Calculated properties

Within DFT (PBEsol), the (001) face of Co2Pd (Immm) (d_slab = 11.9 Å) is found to have a γ_surf of 2.78 J m-2.
Within DFT (PBEsol), the (110) face of zinc blende copper(I) chloride (d_slab = 7.5 Å) is found to have a γ_surf of 0.03 J m-2.
The (110) surface of WMo2 (I4/mmm) (11.1 Å film) was studied in PET-OMat-S (machine-learned potential), where its γ_surf equals 2.94 J m-2.
The (001) face of AuCu2Sn (Cmcm) (d_slab = 8.8 Å) was studied in DFT (PBEsol), where its γ_surf equals 0.95 J m-2.
Within RPBE, the (111) face of diiridium phosphide (Fm-3m) (d_slab = 16.1 Å) (remark: doubtful: it includes the strain energy of another functional's geometry) is found to have a γ_surf of 1.92 J m-2.
Within SevenNet-l3i5 (machine-learned potential), the (110) face of η-AuSn4 (Ccce) (d_slab = 11.6 Å) is found to have a γ_surf of 0.23 J m-2.
Within DFT (PBE), the (10-11) face of hcp yttrium (d_slab = 10.9 Å) (remark: doubtful: it includes the strain energy of another functional's geometry) is found to have a γ_surf of 1.00 J m-2.
Within rSCAN, the (11-20) face of CuPt-ordered In0.5Ga0.5P (d_slab = 8.0 Å) (remark: doubtful: it includes the strain energy of another functional's geometry) is found to have a γ_surf of 0.73 J m-2.
Within LAK, the (100) face of ordered Ga0.2Al0.8Sb (Imm2) (d_slab = 8.7 Å) (remark: doubtful: it includes the strain energy of another functional's geometry) is found to have a γ_surf of 0.65 J m-2.
Within DFT (r2SCAN), the (0001) face of VAlO3 (R-3) (d_slab = 9.1 Å) (remark: doubtful: it includes the strain energy of another functional's geometry) is found to have a γ_surf of 1.89 J m-2.
The (11-20) face of HfMoN2 (P-6m2) (d_slab = 3.6 Å) was studied in PW91 (remark: doubtful: it includes the strain energy of another functional's geometry), where its γ_surf equals 1.44 J m-2.
Within DFT (PBEsol), the (010) face of CrB-type zirconium monosilicide (d_slab = 9.9 Å) is found to have a γ_surf of 2.25 J m-2.
Within DFT (LDA), the (11-20) face of AlBN2 (P3m1) (d_slab = 8.6 Å) (remark: doubtful: it includes the strain energy of another functional's geometry) is found to have a γ_surf of 1.31 J m-2.
The (001) surface of BaTeO3 (P21/m) (20.3 Å film) was studied in MACE-MPA-0 (machine-learned potential), where its γ_surf equals 0.20 J m-2.
Within AM05, the (100) face of ordered MgS0.2Se0.6Te0.2 (Imm2) (d_slab = 4.3 Å) (remark: doubtful: it includes the strain energy of another functional's geometry) is found to have a γ_surf of 0.40 J m-2.
The (111) face of Sc3Al (Pm-3m) (d_slab = 10.1 Å) was studied in DFT (PBEsol), where its γ_surf equals 1.40 J m-2.